DFT results

Zr2TiGeO8 in Cm, N substituting for O (site 6 of 8), 12.5% N | SCAN | calculated largest Eg near the Fermi energy: 1.976 eV | calculated ε(lowest unoccupied) − ε(highest occupied): 0.869 eV
RuIrO4 in Cmmm, orthorhombic, neutral O vacancy defect (Vac_O) (next to 2 Ir and 1 Ru), under -1.5% of biaxial strain in the (100) plane ({110} on the underlying tetragonal axes), 24-atom cell, from the pure elements | SevenNet-l3i5 (machine-learned potential) | formation enthalpy: 3.11 eV
NiCu2 in Fm-3m, cubic, (111)-oriented surface, 15.9 Å film | PBE | work function Φ: 4.99 eV
In4AlAs5 in Cm, monoclinic, neutral As vacancy defect (Vac_As) (site 1 of 5), 30-atom cell | PBE+D3 | calculated ε(lowest unoccupied) − ε(highest occupied): 0.000 eV
InGaSb2 in P3m1, trigonal, (11-20)-oriented surface, 6.8 Å film | PET-MAD-S 1.6+D3(BJ) (machine-learned potential) | surface formation energy: 0.57 J/m²
AuInSeTe in R3m, rhombohedral, (11-20)-oriented surface, 4.5 Å film | rev-vdW-DF2 | EA: 3.91 eV
Ge7Si in P3m1, trigonal, Mn incorporated on the Si sublattice (Mn_Si), 1 in 4 | PBEsol (remark: doubtful) | substitution energy E_sub: 1.76 eV
ScGaN2 in R-3m, rhombohedral, (10-10)-oriented surface, 4.5 Å film | PET-OMAD-S+D3(BJ) (machine-learned potential) | surface formation energy: 2.95 J/m²